Computed values

| Formula | Space group | Case | Functional | Remark | Formation energy from the elements [eV/atom] | lab value |
|---|---|---|---|---|---|---|
| Ga2Si2O7 | C2/m | - | DFT-r2SCAN | - | -2.54 | - |
| Sc2Se3 | Fddd, #70 | - | DFT (LDA) | doubtful: it includes the strain energy of another functional's geometry | -1.73 | - |
| Ag2CdP2S6 | C2/c, #15 | 2D sheet, 1 layer | MACE-MPA-0+D3(BJ) (machine-learned potential) | - | -0.28 | - |
| In2Te5 | Cmc21, #36 | - | DFT-r2SCAN | doubtful: it includes the strain energy of another functional's geometry | -0.32 | In2Te5 (phase not stated): formation enthalpy = -175.3 kJ/mol (298.15 K) |
| ZrTaSe2Te2 | P-3m1, #164 | - | r2SCAN+D3(BJ) | - | -0.99 | - |
| LiSr4Bi3O12 | Im-3m, #229 | - | optB88-vdW | doubtful: it includes the strain energy of another functional's geometry | -1.91 | - |
| Co3Ni4 | I4/mmm | - | DFT-PBEsol | - | -0.01 | - |
| ZrCl2I2 | C2/c | - | PET-OMat-S+D3(BJ) (machine-learned potential) | - | -1.67 | - |
| TaNb2MoAs4 | P1, #1 | - | optPBE-vdW | - | -0.48 | - |
| Mg2Cd8S6TeSe3 | Pm, #6 | - | PET-OMAD-S (machine-learned potential) | - | -0.69 | - |
| Ba4SrPbCa2Se6S2 | P1, #1 | - | MS1 | doubtful: it includes the strain energy of another functional's geometry | -1.98 | - |
| PtAu3 | I4/mmm, #139 | - | DFT (LDA) | doubtful: it includes the strain energy of another functional's geometry | 0.06 | - |
| Hf2Ta4NbC7 | I4mm, #107 | - | DFT (LDA) | doubtful: it includes the strain energy of another functional's geometry | -0.77 | - |
| Cs4Cu2SbBi | Amm2, #38 | - | N12 | doubtful: it includes the strain energy of another functional's geometry | -0.14 | - |
| CdZn4Se2Te3 | R3m, #160 | - | r2SCAN+SOC | doubtful: it includes the strain energy of another functional's geometry | -0.62 | - |
| K4Si2AsP3 | Cm, #8 | - | DFT-r2SCAN | - | -0.60 | - |
| Rh3Ga | Pm-3m, #221 | - | r2SCAN+SOC | - | -0.27 | - |
| NdY3S6 | P21/m, #11 | - | DFT-r2SCAN | doubtful: it includes the strain energy of another functional's geometry | -2.43 | - |
| Au3Sn2Ge2 | C2/m, #12 | - | r2SCAN+SOC | doubtful: it includes the strain energy of another functional's geometry | 0.03 | - |
| La2Ag2SiSn | P3m1 | - | DFT-HSE06 | doubtful: it includes the strain energy of another functional's geometry | -0.65 | - |
| ordered Mg1.5Zn0.5Au | P4/mmm, #123 | - | SevenNet-0 (machine-learned potential) | - | -0.46 | - |
| Rb8Na4BiAs3 | Imm2, #44 | - | DFT-r2SCAN | - | -0.47 | - |
| TiMoAl2 | Imm2 | - | DFT-r2SCAN | - | -0.30 | - |
| Sc3Cu2AgSe6 | P-31m, #162 | - | DFT-PBEsol | - | -1.08 | - |
| ordered Mg1.5Cd0.5Ge | Pn-3m, #224 | - | DFT-r2SCAN | - | -0.24 | - |
| CaAg2In | Fm-3m, #225 | - | r2SCAN+D3(BJ)-ATM | - | -0.32 | - |
| BaMg3 | Fm-3m, #225 | - | vdW-DF-cx | doubtful: it includes the strain energy of another functional's geometry | -0.08 | - |
| AgCrSnSe4 | Imma | - | DFT (LDA) | doubtful: it includes the strain energy of another functional's geometry | -0.29 | - |
| Hf2Zr3Rh3 | Immm, #71 | - | DFT-r2SCAN | doubtful: it includes the strain energy of another functional's geometry | -0.61 | - |
| Mn2VB4 | P1, #1 | - | SevenNet-0 (machine-learned potential) | - | -0.60 | - |
| HfO2 | Pbcn, #60 | - | r2SCAN+D3(BJ) | - | -3.80 | HfO2 (monoclinic, P21/c): formation enthalpy = -1144.7 kJ/mol (298 K) |
| K2Li2RhO4 | C2/m | - | MS1 | doubtful: it includes the strain energy of another functional's geometry | -1.49 | - |